Simulation summary

r²SCAN (VASP, on a learned potential's structure) predicts that Si migration along the Si¹⁺–Si¹⁺–O path at the Si(110)/SiO2 interface under -0.1% strain (model A, entry 61, Si–Si = 2.31 Å, ∠Si–O–Si = 150°) has a formation energy (reference: atom in c-Si) of 4.42 eV and an energy difference for the hop (final minus initial) of -2.19 eV.